Calculated properties

Task: estimate the optPBE-vdW result for monoclinic Pd₈TeSe (C2) (remark: doubtful: it includes the strain energy of another functional's geometry).
Answer: enthalpy of formation -0.1 eV atom⁻¹

Task: estimate the N12 result for HfZr3Ni6 (Cm).
Answer: enthalpy of formation -0.4 eV atom⁻¹

Q: What does HSE06+D3(BJ) give for a two-dimensional structure of monoclinic TaPt₂S₂Se₄ (Cm) (1 monolayer) (remark: doubtful: it includes the strain energy of another functional's geometry)?
A: The enthalpy of formation is -0.4 eV atom⁻¹.

Task: estimate the DFT-PBEsol result for tetragonal YPt₃P (I4mm).
Answer: enthalpy of formation -1.0 eV atom⁻¹

Task: estimate the optB88-vdW result for monoclinic LaSbO₄ (C2/c) (remark: doubtful: it includes the strain energy of another functional's geometry).
Answer: enthalpy of formation -2.4 eV atom⁻¹

Task: estimate the DFT-HSE06 result for trigonal SrSiVBiO₈ (P3).
Answer: enthalpy of formation -2.0 eV atom⁻¹

Task: estimate the vdW-DF-cx result for tetragonal RuSn₂ (I4/mcm) (remark: doubtful: it includes the strain energy of another functional's geometry).
Answer: enthalpy of formation -0.2 eV atom⁻¹

Task: estimate the optB86b-vdW result for cubic Mn₃Fe₈Si₅ (Pm3̄m) (remark: doubtful: it includes the strain energy of another functional's geometry).
Answer: enthalpy of formation -0.4 eV atom⁻¹

Q: What does vdW-DF2 give for In4AlGaAs4Sb2 (C2/m) (remark: doubtful: it includes the strain energy of another functional's geometry)?
A: The enthalpy of formation is 0.2 eV atom⁻¹.

Task: estimate the DFT-PBEsol result for Fe7Si (I4/mmm).
Answer: enthalpy of formation -0.2 eV atom⁻¹

Task: estimate the SOGGA result for triclinic HfZrNbVN₄ (P1).
Answer: enthalpy of formation -1.6 eV atom⁻¹

Q: What does DFT-PBEsol give for triclinic BiNbO₄?
A: The enthalpy of formation is -2.2 eV atom⁻¹.

Q: What does PET-MAD-S 1.6 (machine-learned potential) give for tetragonal Mg₂ZrSc₅Ru₄ (I4/mmm)?
A: The enthalpy of formation is -0.5 eV atom⁻¹.

Task: estimate the DFT-HSE06 result for triclinic CuSiF₆ (P1̄).
Answer: enthalpy of formation -2.8 eV atom⁻¹

Q: What does rev-vdW-DF2 give for monoclinic TaPt₂SeS₄Te (Cm)?
A: The enthalpy of formation is -0.5 eV atom⁻¹.

Task: estimate the SOGGA result for NbRu3 (I4/mmm) (remark: doubtful: it includes the strain energy of another functional's geometry).
Answer: enthalpy of formation -0.1 eV atom⁻¹

Task: estimate the optPBE-vdW result for GaB4As3PSb (P1) (remark: doubtful: it includes the strain energy of another functional's geometry).
Answer: enthalpy of formation 0.0 eV atom⁻¹

Q: What does DFT-PBEsol give for tetragonal Co₃Ag₂Cu₂ (I4mm)?
A: The enthalpy of formation is 0.2 eV atom⁻¹.

Q: What does r2SCAN+rVV10 give for orthorhombic TiSnTe₄ (Cmc2₁)?
A: The enthalpy of formation is -0.5 eV atom⁻¹.

Task: estimate the DFT (LDA) result for hexagonal Hf₆CoIn₂ (P6̄2m) (remark: doubtful: it includes the strain energy of another functional's geometry).
Answer: enthalpy of formation -0.3 eV atom⁻¹

Q: What does PET-MAD-S 1.6 (machine-learned potential) give for cubic Y₆PbGeC₂ (Fm3̄m)?
A: The enthalpy of formation is -0.7 eV atom⁻¹.

Task: estimate the MS1 result for Y2NiZn (Fm-3m) (remark: doubtful: it includes the strain energy of another functional's geometry).
Answer: enthalpy of formation -0.3 eV atom⁻¹

Task: estimate the r2SCAN+rVV10 result for rhombohedral FeGa (R3̄m).
Answer: enthalpy of formation -0.1 eV atom⁻¹

Task: estimate the MACE-MPA-0 (machine-learned potential) result for monoclinic Ni₂Cu₃Al₅ (Cm).
Answer: enthalpy of formation -0.4 eV atom⁻¹

Task: estimate the DFT-r2SCAN result for monoclinic Hf₆C₅O (C2/m).
Answer: enthalpy of formation -1.5 eV atom⁻¹

Task: estimate the PET-OMat-S (machine-learned potential) result for orthorhombic PtCo₃Rh₂Al₆ (Amm2).
Answer: enthalpy of formation -0.8 eV atom⁻¹

Task: estimate the DFT-r2SCAN result for triclinic Ca₂MnN₃ (P1̄) (remark: doubtful).
Answer: enthalpy of formation -1.0 eV atom⁻¹

Q: What does PET-OMat-S+D3(BJ) (machine-learned potential) give for orthorhombic GaAlS₃ (Cmc2₁)?
A: The enthalpy of formation is -1.0 eV atom⁻¹.

Q: What does DFT-PBEsol give for orthorhombic LaYSi₂ (Amm2)?
A: The enthalpy of formation is -0.8 eV atom⁻¹.

Q: What does r2SCAN+D3(BJ)-ATM give for Au4In3Sb (Pmm2)?
A: The enthalpy of formation is -0.2 eV atom⁻¹.

Task: estimate the DFT-PBEsol result for rhombohedral AlMgZnSbO₆ (R3).
Answer: enthalpy of formation -2.2 eV atom⁻¹

Q: What does BEEF-vdW give for orthorhombic HfTiPd₄ (Cmmm)?
A: The enthalpy of formation is -0.7 eV atom⁻¹.